| crystal | system | functional | remark | result |
|---|---|---|---|---|
| vanadium dihydride on top of gallium nitride (10-10) | - | r²SCAN with HSE06 band edges | this method failed its lab check | n-type Schottky barrier 0.85 eV; p-type Schottky barrier 2.30 eV |
| SRO(010) contact to gallium phosphide (100) | - | r²SCAN+rVV10 with HSE06 band edges | this method failed a lab check: a barrier's change between two metals on one substrate | n-type Schottky barrier 0.94 eV; p-type Schottky barrier 1.27 eV |
| nickel arsenide on top of N-terminated diamond(001) | - | DFT-r2SCAN | - | interfacial energy σ 3.60 J/m^2 |
| α-FeSi2 on top of AlGaN2(0001) | - | r²SCAN with HSE06 band edges | this method failed its lab check | n-type Schottky barrier 1.70 eV; p-type Schottky barrier 2.48 eV |
| Fm-3m ScSb(100) on P63/mmc InSe(0001) | - | r²SCAN+rVV10 | - | minimum distance across the interface d_min 3.53 Å; interfacial dipole shift -0.04 eV |
| HfCo on top of silicon(111) | - | r²SCAN with HSE06 band edges | this method failed its lab check | n-type Schottky barrier 0.37 eV; p-type Schottky barrier 0.75 eV |
| germanium/SiGe (65.625% Ge) heterostructure grown on Si0.03125Ge0.96875(001) | - | HSE06 + SOC | - | conduction band discontinuity ΔEc (positive if higher in Si0.34375Ge0.65625) -0.177 eV; valence band discontinuity ΔEv (positive if higher in Ge) 0.216 eV; computed bandgap of Ge 0.714 eV; computed bandgap of Si0.34375Ge0.65625 0.753 eV |
| Pd in the Ir matrix (T = 500 K) | - | DFT-r2SCAN | - | free energy of solute segregation to grain boundaries -0.341 eV; segregation energy at the most favourable site -0.582 eV; ΔV per solute atom 0.523 Å^3 |
| AlAsSb (43.75% Sb)/InGaAs (50% In) heterostructure grown on InP(110) | - | HSE06 + SOC | - | conduction band discontinuity ΔEc (positive if higher in In0.5Ga0.5As) -0.825 eV; valence band discontinuity ΔEv (positive if higher in AlAs0.5625Sb0.4375) -0.096 eV; computed bandgap of AlAs0.5625Sb0.4375 1.565 eV; computed bandgap of In0.5Ga0.5As 0.644 eV |
| ML phosphorene contacted by vanadium ditelluride | - | r²SCAN+rVV10 with HSE06 band edges | this method failed a lab check: a barrier's change between two contacts, against spectra | n-type Schottky barrier 0.938 eV; p-type Schottky barrier 0.579 eV |
| WRh3 on top of zinc oxide (10-10) | - | DFT-r2SCAN | - | interfacial energy σ 1.89 J/m^2 |
| trichromium silicide on top of silicon(001), with interfacial Te | - | r²SCAN with HSE06 band edges | this method failed its lab check | n-type Schottky barrier 0.55 eV; p-type Schottky barrier 0.57 eV |
| lanthanum scandate/barium titanate heterostructure grown on LaScO3(001) | - | a dielectric-dependent hybrid + SOC | - | valence band discontinuity ΔEv (positive if higher in LaScO3) -0.345 eV; computed bandgap of LaScO3 6.168 eV; computed bandgap of BaTiO3 3.100 eV |
| hafnium oxide/crystalline Hf3YC4 interface, interfacial oxygen 4.5 nm⁻² | - | DFT-r2SCAN | a learned potential made the glass; this method failed its lab check | effective metal work function 3.454 eV |
| tantalum(110) in contact with titanium monoboride (210) (FeB structure) | - | r²SCAN+rVV10 | - | W_sep 4.67 J/m^2; work of adhesion (lesser of the work of separation and twice the metal surface energy) 4.67 J/m^2; contact angle (CA) 51 °; equilibrium interfacial distance d0 1.75 Å |
| bismuth tantalate (100)/lithium phosphate (100) interface | - | r²SCAN+rVV10 with HSE06 band edges | - | valence band discontinuity ΔEv (positive if higher in BiTaO4) 0.81 eV; conduction band discontinuity ΔEc (positive if higher in BiTaO4) -2.94 eV |
| amorphous SiO2/largely crystalline HfO2 with a mixed oxide layer of 50% Eu and 50% La | - | DFT-r2SCAN | a learned potential made the glass | ΔVT -0.536 V; change in thickness on adding the layer 2.835 Å; excess energy per cation over the crystalline oxide -0.355 eV |
| TaRu(101) contact to palladium sulfide (001) | - | r²SCAN+rVV10 with HSE06 band edges | this method failed a lab check: a barrier's change between two metals on one substrate | n-type Schottky barrier -0.19 eV; p-type Schottky barrier 1.08 eV |
| Bi4Se3(0001) on rhombohedral germanium telluride (11-20) | - | r²SCAN+rVV10 | this method failed a lab check: work of separation | W_sep 0.39 J/m^2 |
| Al0.1875Ga0.8125As0.4375Sb0.5625/InGaAs (37.5% In) heterostructure grown on InP(001) | - | HSE06 + SOC | - | conduction band discontinuity ΔEc (positive if higher in In0.375Ga0.625As) -0.668 eV; valence band discontinuity ΔEv (positive if higher in Al0.1875Ga0.8125As0.4375Sb0.5625) 0.307 eV; computed bandgap of Al0.1875Ga0.8125As0.4375Sb0.5625 0.962 eV; computed bandgap of In0.375Ga0.625As 0.602 eV |
| As-terminated ErAs(001)/GaAs(001) contact with O dopant on the interfacial As site | 1.56×10¹⁴ atoms/cm² | DFT-r2SCAN | the reference site may not be converged; a lone dopant may differ; an idealized interface; this method failed its lab check on Si and Ge | interfacial segregation energy relative to bulk GaAs -3.03 eV; interfacial segregation energy relative to bulk ErAs -1.19 eV; energy of partitioning from GaAs into ErAs -1.85 eV |
| tantalum hemicarbide on top of c-BN(110) | - | r²SCAN with HSE06 band edges | this method failed its lab check | n-type Schottky barrier 3.15 eV; p-type Schottky barrier 2.63 eV |
| Fm-3m Pt(100) on Fm-3m AgBr(100) | - | r²SCAN+rVV10 | this method failed a lab check: work of separation | W_sep 1.48 J/m^2 |
| LaPd3(100) on Cu3Au(100) | - | r²SCAN+rVV10 | - | W_sep 3.67 J/m^2; minimum distance across the interface d_min 2.53 Å; contact potential 0.14 eV |